GaZrSi (space group Cmcm, No. 63), no spin by r2SCAN → density 6.00 g/cm3, atomisation energy per atom 5.02 eV per atom, D(EF) 0.405 per eV per atom
potassium plumbite (space group P-1, No. 2) by r2SCAN → density 4.68 g/cm3, formation energy ΔEcp relative to the most competing phases -9 meV/atom, atomisation energy per atom 3.44 eV per atom